Q: What does r2SCAN meta-GGA give for the (010) facet of Ba6Pd [Pnma]?
A: The r2SCAN-calculated hydrogen adsorption energy ΔE_H is -0.87 eV, the r2SCAN-calculated oxygen adsorption energy ΔE_O is -2.98 eV and the difference in adsorption energies (H minus O) at the r²SCAN level is 2.11 eV.

Task: estimate the r2SCAN meta-GGA result for the (10-11) surface of C40 TaSi2 [P6422] (slab: large).
Answer: r2SCAN-calculated hydrogen adsorption energy ΔE_H -0.15 eV

Q: What does r2SCAN meta-GGA give for the (001) surface of LaRu2Si2N [I4/mmm]?
A: The r2SCAN-calculated hydrogen adsorption energy ΔE_H is -0.394 eV.

Task: estimate the r2SCAN meta-GGA result for the (010) surface of Ir3Zn [Imm2].
Answer: r2SCAN-calculated hydrogen adsorption energy ΔE_H -0.755 eV

Q: What does r2SCAN meta-GGA give for the (001) facet of TiMn2Al5 [P4/mmm] (slab: large)?
A: The r2SCAN-calculated hydrogen adsorption energy ΔE_H is -0.33 eV, the r2SCAN-calculated sulfur adsorption energy ΔE_S is -2.04 eV and the difference in adsorption energies (H minus S) at the r²SCAN level is 1.71 eV.

Q: What does r2SCAN meta-GGA give for the (111) facet of HfRh2Au [P4/mmm]?
A: The r2SCAN-calculated hydrogen adsorption energy ΔE_H is -1.01 eV, the ΔE_CO* (r2SCAN) is -2.512 eV and the r2SCAN adsorption energy of H relative to that of CO is 1.50 eV.

Task: estimate the r2SCAN meta-GGA result for the (110) facet of Fe8Al [I4/mmm].
Answer: r2SCAN-calculated hydrogen adsorption energy ΔE_H -0.76 eV, ΔE_CH3* (r2SCAN) 0.14 eV and r2SCAN adsorption energy of H relative to that of CH3 -0.90 eV

Task: estimate the r2SCAN meta-GGA result for the (101) facet of CrB4 [Pnnm].
Answer: r2SCAN-calculated hydrogen adsorption energy ΔE_H -0.71 eV, r2SCAN-calculated chlorine adsorption energy ΔE_Cl -1.10 eV and difference in adsorption energies (H minus Cl) at the r²SCAN level 0.38 eV

Q: What does r2SCAN meta-GGA give for the (110) facet of Sr2Ir3O8 [C2/m] (slab: large)?
A: The r2SCAN-calculated hydrogen adsorption energy ΔE_H is -0.75 eV, the ΔE_CH3* (r2SCAN) is -0.08 eV and the r2SCAN adsorption energy of H relative to that of CH3 is -0.66 eV.

Task: estimate the r2SCAN meta-GGA result for the (110) facet of L21 Co2NbGa.
Answer: r2SCAN-calculated hydrogen adsorption energy ΔE_H -1.02 eV, ΔE_OH* (r2SCAN) -1.733 eV and r2SCAN adsorption energy of H relative to that of OH 0.71 eV

Task: estimate the r2SCAN meta-GGA result for the (012) surface of MoMn3B4 [Pm].
Answer: r2SCAN-calculated hydrogen adsorption energy ΔE_H -0.62 eV

Q: What does r2SCAN meta-GGA give for the (11-21) facet of HoCuAl [P-62m]?
A: The r2SCAN-calculated hydrogen adsorption energy ΔE_H is -0.91 eV, the ΔE_CH3* (r2SCAN) is -0.11 eV and the r2SCAN adsorption energy of H relative to that of CH3 is -0.80 eV.

Q: What does r2SCAN meta-GGA give for the (102) facet of YCu4Si3 [P4/mmm]?
A: The r2SCAN-calculated hydrogen adsorption energy ΔE_H is -0.373 eV.

Task: estimate the r2SCAN meta-GGA result for the (010) facet of Zr2TiN2 [C2/m].
Answer: r2SCAN-calculated hydrogen adsorption energy ΔE_H -1.04 eV, ΔE_OH* (r2SCAN) -2.255 eV and r2SCAN adsorption energy of H relative to that of OH 1.21 eV

Q: What does r2SCAN meta-GGA give for Pd5Ge [C2/m]?
A: The r2SCAN-calculated hydrogen adsorption energy ΔE_H is -0.62 eV, the ΔE_CO* (r2SCAN) is -1.993 eV and the r2SCAN adsorption energy of H relative to that of CO is 1.37 eV.

Q: What does r2SCAN meta-GGA give for the (01-12) surface of Sc3AsTe2 [R-3m] (slab: large)?
A: The r2SCAN-calculated hydrogen adsorption energy ΔE_H is -0.51 eV, the r2SCAN-calculated chlorine adsorption energy ΔE_Cl is -2.61 eV and the difference in adsorption energies (H minus Cl) at the r²SCAN level is 2.10 eV.

Q: What does r2SCAN meta-GGA give for the (11-20) surface of Y6FeBi2 [P-62m]?
A: The r2SCAN-calculated hydrogen adsorption energy ΔE_H is -1.26 eV, the ΔE_CH3* (r2SCAN) is -0.53 eV and the r2SCAN adsorption energy of H relative to that of CH3 is -0.72 eV.

Task: estimate the r2SCAN meta-GGA result for the (110) facet of Heusler LiAg2Sn [Fm-3m].
Answer: r2SCAN-calculated hydrogen adsorption energy ΔE_H -0.06 eV, r2SCAN-calculated chlorine adsorption energy ΔE_Cl -1.61 eV and difference in adsorption energies (H minus Cl) at the r²SCAN level 1.55 eV

Task: estimate the r2SCAN meta-GGA result for the (001) facet of Ta3Al [Cmcm] (slab: large).
Answer: r2SCAN-calculated hydrogen adsorption energy ΔE_H -1.20 eV

Task: estimate the r2SCAN meta-GGA result for the (110) facet of zinc-blende GaBi [F-43m].
Answer: r2SCAN-calculated hydrogen adsorption energy ΔE_H 0.59 eV

Task: estimate the r2SCAN meta-GGA result for the (100) facet of CuAsSe [Pnma].
Answer: r2SCAN-calculated hydrogen adsorption energy ΔE_H 0.32 eV, r2SCAN-calculated chlorine adsorption energy ΔE_Cl -0.17 eV and difference in adsorption energies (H minus Cl) at the r²SCAN level 0.49 eV

Q: What does r2SCAN meta-GGA give for the (0001) surface of MnNb4S8 [P63/mmc]?
A: The r2SCAN-calculated hydrogen adsorption energy ΔE_H is 0.14 eV, the ΔE_OH* (r2SCAN) is -0.66 eV and the r2SCAN adsorption energy of H relative to that of OH is 0.80 eV.

Q: What does r2SCAN meta-GGA give for the (210) facet of HfCoAs [Pnma]?
A: The r2SCAN-calculated hydrogen adsorption energy ΔE_H is -0.86 eV, the ΔE_OH* (r2SCAN) is -1.363 eV and the r2SCAN adsorption energy of H relative to that of OH is 0.50 eV.

Task: estimate the r2SCAN meta-GGA result for the (100) facet of Sc6Pt5Ag [Immm].
Answer: r2SCAN-calculated hydrogen adsorption energy ΔE_H -0.68 eV